DFT results

Within r2SCAN, Ti2Zn3 in I4/mmm is found to have an asymptotic Curie temperature of 260 K.
CsCo2Se3 in Cmcm was studied in r2SCAN, where its asymptotic Curie temperature equals -331 K.
Within r2SCAN+U, CaEu4F10 in Immm is found to have an asymptotic Curie temperature of -0.067 K.
V6MnRh in Amm2 was studied in r2SCAN, where its asymptotic Curie temperature equals -1510 K.
MnFe in Pmma was studied in r2SCAN, where its asymptotic Curie temperature equals 512 K.
T-La2CuO4 in I4/mmm was studied in r2SCAN, where its asymptotic Curie temperature equals -242 K.
Within r2SCAN, Ti6MoPd in I4/mmm is found to have an asymptotic Curie temperature of 39 K.
Sr2FeOsO6 in Fm-3m was studied in r2SCAN, where its asymptotic Curie temperature equals -451 K.
La4Co3Ni in Pmm2 was studied in r2SCAN, where its asymptotic Curie temperature equals 525 K.
BaInIrO6 in P312 was studied in r2SCAN, where its asymptotic Curie temperature equals 26 K.
Bi2Fe2O7 in Fd-3m was studied in r2SCAN, where its asymptotic Curie temperature equals -48 K.
Within r2SCAN, Sc8Fe2Ag in Imm2 is found to have an asymptotic Curie temperature of -57 K.
Within r2SCAN, Sc8Cu2Zn in C2/m is found to have an asymptotic Curie temperature of 78 K.
Within r2SCAN, Li3Cr3TiO8 in R-3m is found to have an asymptotic Curie temperature of -221 K.
Within r2SCAN+U, LiEu2(CN2)I3 in Fd-3m is found to have an asymptotic Curie temperature of 5.9 K.
Within r2SCAN, La12Co6Pd in Im-3 is found to have an asymptotic Curie temperature of 153 K.